Simulation summary

tBuOH adsorbed on amorphous SiO2 with 4.1 OH per nm², coverage 0.69 per nm², intact / r2SCAN+rVV10 (remark: one small patch, and a learned potential made the glass; the surface is metastable, as it has a lower form) / smallest H-acceptor separation among surface-donated O-H···O hydrogen bonds: 1.70 Å / maximum change in C–O bond length upon adsorption: 0.042 Å / largest change in carbon-carbon bond length on adsorption: -0.010 Å